{"formula": "uncovered (111) face of copper", "case": "surface Cu atom (bonded to 9 Cu, and to Co of the adsorbate; level with the adsorbate-free surface's top heavy atom; one of 2 alike) beside the adsorbed product of the step CoCp(CO)2 → Co(C5H5)(CO)* + CO*, surface coverage 1.14 nm⁻²", "xc": "r2SCAN+rVV10", "remark": "not fully relaxed in its magnetic state; the product may have lower forms", "shortest Cu–Cu bond length [Å]": 2.50, "longest Cu–Cu bond length [Å]": 2.54, "copper–cobalt bond distance to the adsorbate [Å]": 2.48}